Cl-covered monoclinic HfO2(-111), 9.2 Cl atoms/nm², reaction Hf(CH3)* + Cl* + CH4(g) → Hf(CH3)2* + HCl(g) at a top Hf atom (originally bonded to 4 O and 3 Cl), 1.31 nm² slab cell; r²SCAN+rVV10 (remark: not checked against measurements; includes the strain of a crowded layer; may include a rearrangement of the surface); reaction energy of ligand uptake 2.18 eV
fluorinated α-Al2O3(0001), θ(F) = 15.3 nm⁻², reaction Al* + F* + SiCl4(g) → AlCl* + SiFCl3(g) at a top Al atom (originally bonded to 3 O and 3 F), 1.37 nm² slab cell; HSE06-D3(BJ)//r²SCAN+rVV10 (remark: not checked against measurements); reaction energy of ligand uptake 0.52 eV